Computed values

When Rb3Ba2NpTe6 (C2/m) is calculated with r2SCAN+rVV10, the energy separation to the next valence band of the same spin is 0.00 eV.
When Cu$_{2}$MnSiS$_{4}$ (I$\bar{4}$2m, No. 121) is calculated with r2SCAN meta-GGA, the energy separation to the next valence band of the same spin is 0.00 eV.
We ran r2SCAN+rVV10 on ZnMnAl$_{4}$Se$_{8}$ (P$\bar{4}$, No. 81) and found that its energy separation to the next valence band of the same spin is 0.01 eV.
We ran r2SCAN meta-GGA on CuMnPa$_{2}$O$_{8}$ (P1, No. 1) and found that its energy separation to the next valence band of the same spin is 0.27 eV.
We ran r2SCAN meta-GGA on CaAg(SeO$_{3}$)$_{2}$ (C2/c, No. 15) and found that its energy separation to the next valence band of the same spin is 0.01 eV.
We ran r2SCAN+rVV10 on CeAgBr6 (P-1) and found that its energy separation to the next valence band of the same spin is 0.30 eV.
We ran r2SCAN+U on CsAg2CeCl6 (R-3, #148) and found that its energy separation to the next valence band of the same spin is 0.81 eV and its splitting between the highest spin-up and highest spin-down valence states is 0.81 eV.
We ran r2SCAN+U+rVV10 on Ti$_{2}$I$_{3}$Br$_{3}$ (P-62m) and found that its energy separation to the next valence band of the same spin is 0.00 eV.
When Na$_{2}$VCl$_{4}$ (Cmmm, No. 65) is calculated with r2SCAN+U, the energy separation to the next valence band of the same spin is 0.00 eV.
When MnAlF$_{5}$ (Cmcm, No. 63) is calculated with r2SCAN+U, the energy separation to the next valence band of the same spin is 0.00 eV.
When Ce3Si2S8Br (C2/c) is calculated with r2SCAN meta-GGA, the energy separation to the next valence band of the same spin is 0.00 eV and the splitting between the highest spin-up and highest spin-down valence states is 0.03 eV.
When Pb$_{2}$PaMoO$_{6}$ (C2/m, No. 12) is calculated with r2SCAN+U, the energy separation to the next valence band of the same spin is 0.18 eV.
We ran r2SCAN+U on UV$_{3}$O$_{10}$ (P$\bar{1}$, No. 2) and found that its energy separation to the next valence band of the same spin is 0.00 eV.
We ran r2SCAN meta-GGA on CsBaPuO$_{4}$ (I4mm, No. 107) and found that its energy separation to the next valence band of the same spin is 0.24 eV.
When HgNpGeI6 (P312) is calculated with r2SCAN+rVV10, the energy separation to the next valence band of the same spin is 0.14 eV.
When Mg$_{2}$ScWO$_{6}$ (P1, No. 1) is calculated with r2SCAN+U, the energy separation to the next valence band of the same spin is 2.31 eV.